First-principles data

formula	space group	system	theory	remark	result
ScSrF5	P-1	lattice parameters set to SrAuF5 values	DFT (PBEsol)	-	lowest optical phonon at the zone centre (negative if imaginary) -184.0 cm⁻¹; mean electronic relative permittivity 2.190; long-wavelength refractive index (mean over directions) 1.480
LaCaPTe	R3m	lattice parameters set to CaLaAsTe values	HSE06 hybrid DFT	-	calculated smallest direct gap 2.193 eV
BaC2	C2/m	on the lattice of CaC2	HSE06 hybrid DFT	doubtful: a control may not isolate what it is meant to, or may not be quite as described	calculated smallest direct gap 2.357 eV
NiAl5	P-3m1	-	PET-OMat-S (machine-learned potential)	-	lowest optical phonon at the zone centre (negative if imaginary) 38.40 cm⁻¹
Mg4RbSb3	P4/mmm	-	r2SCAN meta-GGA	-	lattice constant a 4.716 Å; lattice constant c 11.29 Å; density 3.623 g/cm³; mean distance to the nearest neighbour 2.990 Å
PbMn4Ca2Ge3	Amm2	lattice parameters set to Ba2Mn4PbGe3 values	DFT (PBEsol)	-	spin polarisation near the Fermi level -16.15 %; largest spin moment on one atom 2.481 μB
Al2TeSe	C2	-	r2SCAN meta-GGA	-	mean distance from Te to its 6 nearest neighbours 2.882 Å; mean distance from Se to its 6 nearest neighbours 2.785 Å
SrBi2Ga2O7	R32	-	DD-r²SCANH	-	calculated smallest direct gap 5.813 eV
MnCrNb2	Fm-3m	lattice parameters set to Nb2CrRu values	PBEsol+SOC	-	density of states within about 0.2 eV of the Fermi level 0.829 states/eV per atom; largest spin moment on one atom 0.131 μB; largest orbital moment on one atom, in size 0.002 μB
Zr3Y	P-6m2	-	DFT (PBEsol)	-	lowest optical phonon at the zone centre (negative if imaginary) 57.13 cm⁻¹; resistivity from phonons at 300 K (in the basal plane) 66.69 μΩ cm; resistivity from phonons at 300 K (along c) 93.38 μΩ cm; electron-phonon coupling constant λ 0.602; electrons' mean free path at 300 K 2.902 nm
PtRbO6Cl	P312	uniaxial strain ∥ [0001]: +1%	HSE06 hybrid DFT	-	calculated band gap 3.3 eV
PdCaSb2O6	R3	-	DFT-LDA	doubtful: it includes the strain energy of another functional's geometry	energy of formation -1.7 eV/atom